{"formula": "CsTlCu2Cl4", "sg": "I222", "xc": "LDA", "ΔH_f [eV/atom]": -1.05}
{"formula": "barium indium antimonide BaInSb", "sg": "No. 156", "xc": "LDA", "ΔH_f [eV/atom]": -0.72}
{"formula": "Na3InI3Cl3", "sg": "No. 1", "xc": "r2SCAN", "ΔH_f [eV/atom]": -1.51}
{"formula": "Mo-Ta-Nb-Al compound MoTaNbAl9", "sg": "No. 42", "xc": "r2SCAN+SOC", "ΔH_f [eV/atom]": -0.39}
{"formula": "Mg-Y-Au-Ag compound MgYAuAg", "sg": "No. 216", "xc": "PET-OMAD-S (machine-learned potential)", "ΔH_f [eV/atom]": -0.57}
{"formula": "Ni6BSn2", "sg": "Fm-3m", "xc": "r2SCAN+rVV10", "ΔH_f [eV/atom]": -0.21}
{"formula": "HgMn3SeTe3", "sg": "P3m1", "xc": "r2SCAN", "remark": "not the ground state", "ΔH_f [eV/atom]": -0.53}
{"formula": "ZrV3B4", "sg": "Pmm2", "xc": "r2SCAN", "ΔH_f [eV/atom]": -0.79}
{"formula": "Li2YGaTe4", "sg": "I-4", "xc": "optB88-vdW", "remark": "doubtful: it includes the strain energy of another functional's geometry", "ΔH_f [eV/atom]": -0.87}
{"formula": "LaH2I", "sg": "No. 166", "xc": "vdW-DF-cx", "ΔH_f [eV/atom]": -1.18}
{"formula": "CuGaSn", "sg": "Fmmm", "xc": "PET-OMat-S (machine-learned potential)", "ΔH_f [eV/atom]": 0.01}
{"formula": "Y2MnFe3Al4C2", "sg": "Fmmm", "xc": "rMS-RPBEl", "remark": "doubtful: it includes the strain energy of another functional's geometry", "ΔH_f [eV/atom]": -0.29}
{"formula": "calcium palladium aluminum silicide CaPdAlSi2", "sg": "No. 119", "xc": "HSE06", "remark": "doubtful: it includes the strain energy of another functional's geometry", "ΔH_f [eV/atom]": -0.68}
{"formula": "Nb-Ni-Pt compound Nb6NiPt", "sg": "No. 200", "xc": "RPA@r2SCAN", "ΔH_f [eV/atom]": -0.25}
{"formula": "Y2TiNbGe2", "sg": "P-4m2", "xc": "r2SCAN", "ΔH_f [eV/atom]": -0.79}
{"formula": "magnesium tantalum boride MgTa3B8", "sg": "No. 191", "xc": "PET-OMat-S (machine-learned potential)", "ΔH_f [eV/atom]": -0.56}